{"formula": "isolated Ag adatom at the A-type step (square microfacet) of Cu(111)", "xc": "transition-state theory on RPBE with r2SCAN+rVV10's prefactor", "remark": "the same calculation in r2SCAN+rVV10 missed its lab check on barriers; only a scale, as the barrier is under 3 kT", "periphery-diffusion hopping rate per path along the foot of the step at 400 °C [s⁻¹]": 1.3e+11}
{"formula": "single antimony adatom at a close-packed step of Ag(100)", "xc": "transition-state theory on PBEsol with r2SCAN+rVV10's prefactor", "remark": "the same calculation in r2SCAN+rVV10 missed its lab check on barriers", "periphery-diffusion hopping rate per path along the foot of the step at 25 °C [s⁻¹]": 420000, "periphery-diffusion hopping rate per path along the foot of the step at 100 °C [s⁻¹]": 9.6e+06, "periphery-diffusion hopping rate per path along the foot of the step at 250 °C [s⁻¹]": 3.4e+08, "periphery-diffusion hopping rate per path along the foot of the step at 400 °C [s⁻¹]": 2.4e+09}